ZrTe5 (Cmcm): theory against experiment

### Young's modulus
| source | value | notes |
|---|---|---|
| r2SCAN | 24 GPa | calculated |
| r2SCAN+rVV10 | 31 GPa | calculated |
| rVV10 | 22.58 GPa | calculated |
| PBE+D3(BJ) | 30.92 GPa | calculated |
| r2SCAN+D4 | 29 GPa | calculated |
| measured | 110 GPa | orthorhombic, single crystal, 298 K, approximate value, flexural, vibrating reed |